Task: estimate the HSE06 on r2SCAN geometries result for an O atom (bonded to 2 Ga and 1 Zn at 1.80 to 2.03 Å) in low-density non-crystalline InGaZnO4 (mass density 5.53 g/cm³) (defect-free, quenched sample 1) (remark: such values missed their lab check; a learned potential made the glass).
Answer: ¹⁷O quadrupolar coupling constant C_Q 4.81 MHz